Crystal; Space group; System; Functional; Remark; Defect concentration for a 10% reduction in lattice thermal conductivity at 300 K [cm⁻³]; Defect concentration for a 50% reduction in lattice thermal conductivity at 300 K [cm⁻³]
3C-SiC; F-43m; Mo on Si's site, charge +2, no free-carrier scattering; PBEsol (partly with r2SCAN force constants) + T-matrix and Boltzmann transport; "the same calculation in r2SCAN missed its lab check on dopants that give free carriers; the defect's scattering is probably a little low; may not be converged in the phonon mesh; from a small supercell, whose images affect the defect strongly"; 2.1e+18; 4.6e+19